SnGe3 (space group R3m, #160), silicon-on-germanium substitution (SiGe) (next to 4 Ge), biaxial ε∥ = +0.5% in (0001) ({111} in cubic indices), 1/21 substitution by GGA-PBEsol → lattice constant a 4.191 Å, lattice constant c 20.40 Å, mean distance from the doped site to its 4 nearest neighbours 2.469 Å, change in volume per atom -0.238 %
gallium(II) sulfide, zinc-on-gallium substitution (ZnGa) in a sheet, 1 of 18 replaced by GGA-PBEsol → lattice constant a 3.603 Å, height between the outermost atoms 4.680 Å, mean distance from the doped site to its 4 nearest neighbours 2.354 Å, change in area per atom 0.855 %
nickel monosilicide, (001) thin film, roughly 8 angstroms thick by GGA-PBE → density of states within about 0.2 eV of the Fermi level 0.508 states/eV per atom
AgAl (space group R-3m, #166) by PET-OMAD-S (machine-learned potential) → energy of formation -0.10 eV/atom
MoSi2-type Au2Al (space group I4/mmm) by GGA-PBEsol → energy of formation -0.36 eV/atom; vs experiment: Au2Al (γ): formation enthalpy = -0.3617 eV/atom
iron phosphorus trisulfide (space group C2/m, #12), chlorine-on-sulfur substitution (ClS) (site 1 of 2), Cl doping level: 16.7% by r²SCAN → calculated gap between filled and empty levels 0.000 eV
ScAlN2 (space group P4/mmm, #123), neutral scandium monovacancy (VSc), 64-atom host supercell by r²SCAN+rVV10 (remark: doubtful) → net spin moment of the cell 0.992 μB
Si2N2O (space group Cmc21), S substituting for N, 1 in 16 by GGA-PBE → net spin moment of the cell 1 μB, largest spin moment on one atom 0.114 μB
YSc4AlN6 (space group Pm, #6) by GGA-PBE → volume 11.7 Å³/atom
(10-10)-oriented Nb2CN surface (space group R-3m, #166), t_film = 5.4 Å by SevenNet-0 (machine-learned potential) → surface energy 2.13 J/m2
AlVC2 (space group P63mc) by MACE-MPA-0 (machine-learned potential) → lowest optical phonon at the zone centre (negative if imaginary) 123.8 cm⁻¹
stishovite (silica), (001)-oriented surface, t_film = 6.7 Å by LDA → ionization energy 6.99 eV; vs experiment: SiO2 (amorphous): ionisation energy = 9.4 eV